Sr2Ag4GaSn3 (space group C222), Na substituting for Sr, 1 in 6
functional: BEEF-vdW
substitution energy: 1.59 eV

SrMgPdGe2 (space group No. 119), cadmium-for-palladium substitution (CdPd), 1 out of 5
functional: HSE
near-Fermi-level density of states (DOS, window half-width ≈ 0.4 eV): 0.225 states/eV per atom

Rb2NaNbOF5 (space group I4mm), neutral F vacancy (2-fold site), 30-atom cell, from the pure elements
functional: WC
remark: doubtful: it includes the strain energy of another functional's geometry
formation energy E_f: 6.87 eV

CuZn2P2O8 (space group P-1), (001) surface, 6.1 Å film
functional: vdW-DF-C09
total magnetic moment per atom: 0.08 μ_B/atom